We ran DFT (r2SCAN) on the scandium iron carbide ScFeC2 [P4/nmm] and found that its interband ε2 (0.5 eV) is 30, its interband ε2 (0.75 eV) is 21, its interband ε2 (1 eV) is 27, its interband ε2 (1.25 eV) is 32, its interband ε2 (1.5 eV) is 25 and its interband ε2 (2 eV) is 18. When the Mg-Rh-Pd compound Mg8RhPd2 [Immm] is calculated with DFT (r2SCAN), the interband ε2 (3 eV) is 8.9 and the interband ε2 (5 eV) is 3.4. When the La-Pd-Sn compound La2PdSn8 [P4/mmm] is calculated with DFT (r2SCAN), the interband ε2 (0.5 eV) is 114, the interband ε2 (0.75 eV) is 83, the interband ε2 (1 eV) is 77, the interband ε2 (1.25 eV) is 53, the interband ε2 (1.5 eV) is 34 and the interband ε2 (2 eV) is 22. We ran DFT (r2SCAN) on the rhodium antimonide RhSb [P6_3/mmc] and found that its interband ε2 (3 eV) is 7.8 and its interband ε2 (5 eV) is 11. When Ti5CN4 [R-3m] is calculated with DFT (r2SCAN), the interband ε2 (3 eV) is 5.9 and the interband ε2 (5 eV) is 8.6. When the La-Ni-Pt-Al compound La2NiPt3Al4 [P-4m2] is calculated with DFT (r2SCAN), the interband ε2 (0.5 eV) is 74, the interband ε2 (0.75 eV) is 50, the interband ε2 (1 eV) is 36, the interband ε2 (1.25 eV) is 19, the interband ε2 (1.5 eV) is 19 and the interband ε2 (2 eV) is 14. We ran DFT (r2SCAN) on the Pd-Cu-Au compound Pd8Cu2Au3 [P2/m] and found that its interband ε2 (3 eV) is 11 and its interband ε2 (5 eV) is 5.2. When the lanthanum palladium germanide La2PdGe3 [Fmmm] is calculated with DFT (r2SCAN), the interband ε2 (3 eV) is 15 and the interband ε2 (5 eV) is 8.9.